{"formula": "N₂H₄* decomposition to NH₂NH* and H* on the (211) face of rhodium carrying 1.7 acetylacetonate groups per square nanometer", "case": "1.78 nm² cell, acac: acetylacetonate", "xc": "r²SCAN+rVV10//rev-vdW-DF2", "remark": "not checked against measurements; the slab's lower magnetic state isn't used", "reaction energy (each species adsorbed separately) [eV]": -0.20}
{"formula": "cyclo[C(CH₃)(NCH₃)N(CH₃)SiH₂](ads) → cyclo[C(CH₃)(NCH₃)N(CH₃)SiH](ads) + H(ads) on Ni/Si-terminated NiSi(010), axes ordered b < a < c", "xc": "r²SCAN+rVV10//rev-vdW-DF2", "remark": "not checked against measurements; a bond is so stretched that an adsorbate may be little more than its pieces", "reaction energy (each species adsorbed separately) [eV]": -0.73}
{"formula": "CH₃CH(CH₃)NCCH₃* → CH₃CH(CH₂)NCCH₃* + H* on Co/Si-terminated CoSi₂(110)", "xc": "r²SCAN+rVV10//rev-vdW-DF2", "remark": "not checked against measurements", "reaction energy (each species adsorbed separately) [eV]": 0.10}
{"formula": "CH₃CHCHC* → CH₂CHCHC* + H* on Ir(100)", "xc": "RPBE//rev-vdW-DF2", "remark": "not checked against measurements", "reaction energy (each species adsorbed separately) [eV]": -0.03}